Calculated properties

Within r²SCAN, BiCdO2Cl [P21/m] is found to have a ρ of 6.59 g/cm³, an energy relative to competing phases of 31 meV atom⁻¹ and an atomisation energy per atom of 3.42 eV per atom.

KYTiS4 [Pmma] was studied in r²SCAN+rVV10, where its ρ equals 2.73 g/cm³, its energy relative to competing phases equals 68 meV atom⁻¹ and its atomisation energy per atom equals 5.05 eV per atom.

Cs2BiAuF6 [Fm-3m] was studied in r²SCAN+rVV10, where its ρ equals 6.36 g/cm³ and its atomisation energy per atom equals 3.63 eV per atom.

HgCdS2 [I-42d] was studied in r²SCAN+rVV10, where its ρ equals 6.18 g/cm³, its energy relative to competing phases equals 26 meV atom⁻¹ and its atomisation energy per atom equals 2.54 eV per atom.

Na2Sr3V2F12 [C2/m] was studied in r²SCAN+U, where its ρ equals 3.62 g/cm³ and its energy relative to competing phases equals 61 meV atom⁻¹.

Cs4SrV2O8 [C2] was studied in GGA-PBE, where its ρ equals 4.26 g/cm³, its energy relative to competing phases equals 2 meV atom⁻¹ and its atomisation energy per atom equals 5.03 eV per atom.

Within GGA-PBE, Si(CN2)2 [P-4n2] is found to have a ρ of 1.27 g/cm³ and an atomisation energy per atom of 6.08 eV per atom.

K2SO4 [Pnma] was studied in r²SCAN, where its ρ equals 2.69 g/cm³, its energy relative to competing phases equals -201 meV atom⁻¹ and its atomisation energy per atom equals 4.34 eV per atom. Experiment gives it a density of 2.662 g/cm³ (arcanite, orthorhombic).

Pb2ThSi2O8 [P3] was studied in r²SCAN, where its ρ equals 6.95 g/cm³, its energy relative to competing phases equals 64 meV atom⁻¹ and its atomisation energy per atom equals 6.08 eV per atom.

double perovskite bismuth nickel manganese oxide [P21/c] was studied in r²SCAN, where its ρ equals 9.07 g/cm³, its energy relative to competing phases equals 27 meV atom⁻¹ and its atomisation energy per atom equals 4.44 eV per atom.

Sr2SiSe4 [P21] was studied in GGA-PBE, where its ρ equals 4.25 g/cm³, its energy relative to competing phases equals -13 meV atom⁻¹ and its atomisation energy per atom equals 4.00 eV per atom.

La2MnNbO6 [P21/c] was studied in r²SCAN, where its ρ equals 6.52 g/cm³ and its atomisation energy per atom equals 6.58 eV per atom.

Within r²SCAN, TiTa4N5 [R-3m] is found to have a ρ of 13.36 g/cm³, an energy relative to competing phases of 55 meV atom⁻¹, an atomisation energy per atom of 7.47 eV per atom and a density of states at the Fermi level of 0.20 per eV per atom.

Within r²SCAN+rVV10, hexagonal GST-225 [P-3m1] is found to have a ρ of 6.32 g/cm³ and an atomisation energy per atom of 3.00 eV per atom. Measurements on it find a density of 6.441 g/cm³ (trigonal, X-ray density).

Within r²SCAN, HfZrO2 [P-6] is found to have a ρ of 9.87 g/cm³, an energy relative to competing phases of 29 meV atom⁻¹, an atomisation energy per atom of 7.29 eV per atom and a density of states at the Fermi level of 0.02 per eV per atom.

Nb2Co4GaSn [R-3m] was studied in GGA-PBE, where its ρ equals 9.03 g/cm³, its energy relative to competing phases equals 66 meV atom⁻¹, its atomisation energy per atom equals 5.20 eV per atom and its density of states at the Fermi level equals 0.81 per eV per atom.

RuOCl3 [P42/mnm] was studied in r²SCAN+rVV10, where its ρ equals 3.66 g/cm³, its energy relative to competing phases equals 21 meV atom⁻¹ and its atomisation energy per atom equals 3.51 eV per atom.

LaAuGa3 [I4mm] was studied in r²SCAN, where its ρ equals 8.81 g/cm³, its atomisation energy per atom equals 3.90 eV per atom and its density of states at the Fermi level equals 0.26 per eV per atom.

K2Co2W2O9 [I4/mmm] was studied in r²SCAN, where its ρ equals 6.19 g/cm³, its energy relative to competing phases equals 130 meV atom⁻¹, its atomisation energy per atom equals 5.46 eV per atom and its density of states at the Fermi level equals 0.12 per eV per atom.

Fe3NiBeSi3 [R3] was studied in r²SCAN, where its ρ equals 6.22 g/cm³, its energy relative to competing phases equals 32 meV atom⁻¹, its atomisation energy per atom equals 4.85 eV per atom and its density of states at the Fermi level equals 0.34 per eV per atom.

LaRuRhAs2 [I-4m2] was studied in r²SCAN, where its ρ equals 8.47 g/cm³, its energy relative to competing phases equals 24 meV atom⁻¹, its atomisation energy per atom equals 5.22 eV per atom and its density of states at the Fermi level equals 0.42 per eV per atom.

Within r²SCAN+rVV10, Ca2ZrBr6 [P21/m] is found to have a ρ of 4.02 g/cm³, an energy relative to competing phases of 56 meV atom⁻¹ and an atomisation energy per atom of 4.13 eV per atom.

Within r²SCAN, Fe5CoB2 [C2/m] is found to have a ρ of 7.49 g/cm³, an energy relative to competing phases of 47 meV atom⁻¹, an atomisation energy per atom of 5.24 eV per atom and a density of states at the Fermi level of 0.36 per eV per atom.

Y2SnS4 [Fd-3m] was studied in r²SCAN, where its ρ equals 3.66 g/cm³, its energy relative to competing phases equals 72 meV atom⁻¹ and its atomisation energy per atom equals 5.12 eV per atom.